NbCrSn4 (F222) by DFT (r2SCAN) → density 7.82 g/cm3, signed distance to the hull of all other phases (positive above) 88 meV atom⁻¹, E$_{coh}$ 3.80 eV per atom, N(E$_F$) 0.53 per eV per atom